Q: What does DD-RSH-CAM give for aluminum-site scandium (ScAl) in YAG (Y3Al5O12) [Ia-3d] (at the 16a Wyckoff position with 6 O nearest neighbours, average distance 1.92 Å) (remark: this charge state isn't settled)?
A: The Sc–O nearest-neighbour bond length for charge +2 is 1.95 Å, the Sc dopant offset from the lattice site at q = +2 is 0.27 Å, the Sc–O nearest-neighbour bond length for charge +1 is 2.07 Å, the Sc dopant offset from the lattice site at q = +1 is 0.02 Å, the Sc–O nearest-neighbour bond length for charge 0 is 2.06 Å and the Sc dopant offset from the lattice site at q = 0 is 0.00 Å.